{"compound": "SiO₂", "space_group": "#227", "system": "-2.4% [001] uniaxial strain", "method": "PBE+D3(BJ)", "effective mass of electrons [mₑ]": 1.19, "expt.": "SiO2 (amorphous): electron mass = 0.5 m_e (film, tunnelling effective mass, thermally grown thin oxide, Fowler-Nordheim tunnelling)"}
{"compound": "GeTiO₄", "space_group": "#65", "system": "in the GeSiO₄ lattice", "method": "DFT-PBE", "effective mass of electrons [mₑ]": 0.66}
{"compound": "ordered Sn₀.₂Si₀.₈C", "space_group": "#160", "system": "(0001) in-plane biaxial strain of -1.5%", "method": "DFT-PBEsol", "effective mass of electrons [mₑ]": 0.37}
{"compound": "InB7N8", "space_group": "Cmm2", "method": "DFT (LDA)", "effective mass of electrons [mₑ]": 0.74}
{"compound": "Hf₃SiO₈", "space_group": "#25", "method": "DFT-PBEsol", "effective mass of electrons [mₑ]": 0.52}
{"compound": "baddeleyite-type TiO₂", "space_group": "#14", "system": "under an applied pressure of 8 GPa", "method": "DFT-PBEsol", "effective mass of electrons [mₑ]": 1.44, "expt.": "TiO2 (anatase, I41/amd) at ambient pressure: electron mass = 1 m_e (smallest effective mass, slightly oxygen-deficient)"}
{"compound": "ordered Ga₀.₅Al₀.₅N", "space_group": "#156", "method": "DFT-r2SCAN", "effective mass of electrons [mₑ]": 0.25}
{"compound": "PbCsBr₃", "space_group": "#38", "system": "-1.2% [010] uniaxial strain", "method": "DFT-PBEsol", "effective mass of electrons [mₑ]": 0.22}
{"compound": "Sn₃S₄Se₂", "system": "two-dimensional structure", "method": "DFT-PBE", "remark": "doubtful", "effective mass of electrons [mₑ]": 0.35}
{"compound": "Zr₂SrBaO₆", "space_group": "#123", "method": "DFT-PBEsol", "effective mass of electrons [mₑ]": 0.49}
{"compound": "K4HgP2", "space_group": "R-3m", "method": "DFT-r2SCAN", "effective mass of electrons [mₑ]": 0.31}
{"compound": "Ba3NiTa2O9", "space_group": "P-3m1", "method": "DFT-PBEsol", "remark": "doubtful", "effective mass of electrons [mₑ]": 1.22}
{"compound": "TiSiC2", "space_group": "Cm", "method": "DFT-r2SCAN", "remark": "doubtful", "effective mass of electrons [mₑ]": 4.81}
{"compound": "Mo4SSe7", "space_group": "P3m1", "method": "GFN1-xTB (tight binding)", "remark": "doubtful: it relaxed to a cell whose proportions differ from the given one's by over 8%", "effective mass of electrons [mₑ]": 0.89}
{"compound": "MgS", "space_group": "#186", "method": "WC", "effective mass of electrons [mₑ]": 0.25}
{"compound": "PtZrS₄", "space_group": "#12", "system": "-0.8% [001] uniaxial strain", "method": "optB88-vdW", "effective mass of electrons [mₑ]": 0.39}
{"compound": "In₂Sc₂YN₅", "space_group": "#166", "system": "(0001) in-plane biaxial strain of -0.8%", "method": "DFT-PBE", "effective mass of electrons [mₑ]": 0.34}
{"compound": "Na₂BaS₂", "space_group": "#164", "system": "in the BaAg₂S₂ lattice", "method": "r²SCAN+D3(BJ)", "effective mass of electrons [mₑ]": 0.63}
{"compound": "tetragonal ZrOS", "space_group": "#129", "system": "(001) biaxial strain, ε_∥ = +1.5%, ε_⊥ = 0", "method": "DFT-PBE", "effective mass of electrons [mₑ]": 0.46}
{"compound": "HfWO5", "space_group": "Pmn21", "method": "DFT-r2SCAN", "effective mass of electrons [mₑ]": 0.69}
{"compound": "ordered W₀.₅Mo₀.₅O₃", "space_group": "#38", "system": "shear strain of +1.12% between the [010] and [001] directions", "method": "DFT-PBE", "remark": "doubtful", "effective mass of electrons [mₑ]": 0.47}
{"compound": "WSSe", "space_group": "#164", "system": "(0001) in-plane biaxial strain of +1%", "method": "GFN1-xTB (tight binding)", "remark": "doubtful", "effective mass of electrons [mₑ]": 1.04}
{"compound": "LiGe3P3", "space_group": "Pmc21", "method": "DFT-PBE", "effective mass of electrons [mₑ]": 0.35}
{"compound": "TaPb₂AlO₆", "space_group": "#225", "method": "DFT-PBEsol", "effective mass of electrons [mₑ]": 0.26}